HSE06 hybrid DFT run on wurtzite AlN (P63mc), Be on Al's site next to C on N's site, charge +1, spin 1/2, about Cs symmetry, nucleus: Al with 3 N at 1.86 to 1.88 Å and 1 C at 1.94 Å, 1.94 Å from the atom with the most spin (remark: this charge is never the stable one) finished: quadrupole coupling constant CQ(²⁷Al) = 3.88 MHz, asymmetry parameter of the electric-field-gradient (EFG) tensor = 0.01, Voronoi spin population of the atom = 0.008 electrons, Ns↑ − Ns↓ in the atom's PAW sphere = -0.002 electrons, l = 1 component of the spin population in the atom's PAW sphere = -0.003 electrons, Nd↑ − Nd↓ in the atom's PAW sphere = 0.004 electrons
PBEsol on HSE06 geometries run on α-alumina, silicon–oxygen defect pair (Si_Al–O_i), charge 0, spin 1/2, about C1 symmetry, nucleus: Al with 6 O at 1.83 to 2.03 Å, 1.85 Å from the atom with the most spin (remark: this charge is never the stable one) finished: quadrupole coupling constant CQ(²⁷Al) = 9.37 MHz, Voronoi spin population of the atom = -0.005 electrons